{"formula": "La3SnN2", "sg": "Pmmn, No. 59", "case": "neutral N vacancy, N-rich limit", "xc": "DFT (r2SCAN)", "formation enthalpy [eV]": 1.18}
{"formula": "TbPt2Al", "sg": "P63/mmc", "case": "neutral Pt vacancy, Pt-rich", "xc": "DFT (r2SCAN)", "formation enthalpy [eV]": 2.20}
{"formula": "SnGe2O6", "sg": "C2/c, No. 15", "case": "neutral O vacancy, O-rich limit", "xc": "hybrid DFT (HSE06)", "formation enthalpy [eV]": 3.17}
{"formula": "Na2HfSe3", "sg": "C2/m", "case": "neutral Se vacancy, Se-rich", "xc": "r²SCAN+rVV10", "formation enthalpy [eV]": 4.45}
{"formula": "Ba3Au2", "sg": "R-3", "case": "neutral Au vacancy, Au-rich", "xc": "DFT (r2SCAN)", "formation enthalpy [eV]": 1.70}
{"formula": "Y3In", "sg": "P63/mmc, No. 194", "case": "neutral Y vacancy, Y-rich limit", "xc": "DFT (r2SCAN)", "formation enthalpy [eV]": 1.10}
{"formula": "spinel MgFe2O4", "case": "neutral O vacancy, O-rich limit", "xc": "r²SCAN+U", "formation enthalpy [eV]": 4.72}
{"formula": "Cu4P3Se4", "sg": "P-1", "case": "neutral Cu vacancy, Cu-rich", "xc": "DFT (r2SCAN)", "formation enthalpy [eV]": 0.13}
{"formula": "Dy2InTe", "sg": "Cmcm, No. 63", "case": "neutral In vacancy, In-rich limit", "xc": "r²SCAN+rVV10", "formation enthalpy [eV]": 2.71}
{"formula": "NdAlO3", "sg": "R-3c, No. 167", "case": "neutral Al vacancy, Al-rich limit", "xc": "DFT (r2SCAN)", "formation enthalpy [eV]": 13.32}
{"formula": "NiSb2O4", "sg": "P42/mbc", "case": "neutral Ni vacancy, Ni-rich", "xc": "r²SCAN+U", "formation enthalpy [eV]": 4.68}
{"formula": "InGaTeSe", "sg": "P-6m2, No. 187", "case": "neutral Se vacancy, Se-rich limit", "xc": "r²SCAN+rVV10", "formation enthalpy [eV]": 2.70}